Calculated properties

| Compound | Space group | Theory | Magnetic moment [μB per atom] |
|---|---|---|---|
| CaAg2GeSe4 | P-42m | r2SCAN meta-GGA | 0.00 |